1. amorphous SiO2 with a surface OH density of 4.1 nm⁻², etch step (*O)SiF3 + H2S(g) → *OH + SiF3(SH)(g) (H2S breaking the last Si-O back bond; once the site has reacted with 2 HF), Si site with initial Si-F bond lengths of 1.56, 1.57 and 1.57 Å and Si-O of 1.60 Å, cleavage of the 1.60 Å bond, 1.45 nm² surface cell: r2SCAN+rVV10 (remark: not checked against measurements; a better way to the gas may need less; one patch of a glass that a learned potential made; one site of one small amorphous model; the surface is metastable, as it has a lower form) E_des of the gaseous product 0.55 eV